{"formula": "Cu3PdCl8", "sg": "C2/m", "xc": "r2SCAN+rVV10 shifted to the HSE06 gap", "refractive index at long wavelengths": 2.05, "electronic permittivity": 4.19, "refractive index at 589 nm": 2.18, "birefringence at long wavelengths": 0.539, "birefringence at 589 nm": 0.712, "onset of direct absorption at 1 per μm [eV]": 2.93}
{"formula": "tetragonal Ca2Pd4InGe3", "sg": "#115", "xc": "r2SCAN meta-GGA", "mean Bader charge (Ca) [e]": 1.45, "mean Bader charge (Pd) [e]": -0.77, "mean Bader charge (In) [e]": 0.40, "mean Bader charge (Ge) [e]": -0.07}